First-principles data

| crystal | symmetry | system | theory | work function Φ [eV] |
|---|---|---|---|---|
| LaScP (lanthanum scandium phosphide) | I4/mmm, No. 139 | (100) surface plane, 6.3 Å slab | GGA-PBEsol | 3.0 |